At the PBEsol level, Sn₂BiScBa₂O₉ (Cmmm) shows a formation energy of -2.31 eV per atom.